Compound; Symmetry; System; Theory; Remark; Result
Al12Re; Im-3, no. 204; (211)-oriented surface, a half layer of Al termination above Al; r2SCAN; -; work function 4.16 eV
NbO5As; P4/n, no. 85; chlorine incorporated on the oxygen sublattice, 2c position, (x, y, z) = (0.25, 0.25, 0.73); r2SCAN with HSE06 band edges; further charges may be stable; "unpaired electron count at charge +1 0.00; unpaired electron count at charge 0 1"
C6H3Cl2OTl; P21/c, no. 14; fluorine incorporated on the oxygen sublattice; HSE06; -; "(+1/-1) transition level above the valence band 1.99 eV; (+1/-1) transition level below the conduction band 1.79 eV"
3C-silicon carbide; -; Cl(i) diffusion, 1- charge state; HSE06; "At the lowest form or the saddle a carrier is only weakly bound, and spreads over much of the supercell; this method missed its lab check"; 3D migration barrier 1.45 eV
calcium metaniobate (CaNb2O6); Pbcn, no. 60; (100)-oriented surface, a half layer of Ca termination above O; r2SCAN; -; vertical relaxation of surface calcium (negative towards the centre of the slab) -0.47 angstrom
Ba2InSbSe5; Cmc21; Se vacancy, site 4a at 0 0.28 0.03, in the growth that favours it most; r2SCAN+rVV10 with HSE06 band edges; "further charges may be stable; By its imaginary polar vibration the perfect crystal would distort at 0 K, and these numbers are for the undistorted form"; "energy of formation for net charge +2 with the electron chemical potential at the VBM -0.33 eV; energy of formation for net charge 0 with the electron chemical potential at the VBM 1.58 eV"
Ga2Au3Ag2; C2/m, no. 12; (31-1)-oriented surface, AuGa termination above Ag; r2SCAN; -; "vertical relaxation of surface gold (negative towards the centre of the slab) -0.13 angstrom; vertical relaxation of surface gallium (negative towards the centre of the slab) 0.04 angstrom"
Ti2SnO6; P-31m; interstitial H; r2SCAN with HSE06 band edges; -; "(+1/0) donor level above the valence band 3.47 eV; (+1/0) donor level below the conduction band 0.01 eV"
YLa3O6; Ia-3, no. 206; zirconium incorporated on the lanthanum sublattice, growth conditions most conducive to defect formation; r2SCAN with HSE06 band edges; further charges may be stable; "energy of formation for net charge +1 with the electron chemical potential at the VBM -3.51 eV; energy of formation for net charge -1 with the electron chemical potential at the VBM 5.58 eV"
CaFe2P4O14; P-1, no. 2; (112)-oriented surface, O termination above O and O, from the bulk band edges; r2SCAN+U; -; electron affinity (EA) 6.39 eV
famatinite Cu3SbS4; I-42m; (110) surface, ending in half a plane of S over 2 Cu and, on the other side, ending in half a plane of S over CuSbS2; r2SCAN; -; "surface energy averaged over both terminations 0.41 J/m2; average isotropic surface stress (positive = tensile) 0.5 N/m"
Cd2ZnTe2Se; Cmc21; (110) surface, ending in ZnSe over CdTe; r2SCAN+rVV10; -; scalar surface stress ½ Tr f (positive if tensile) 0.1 N/m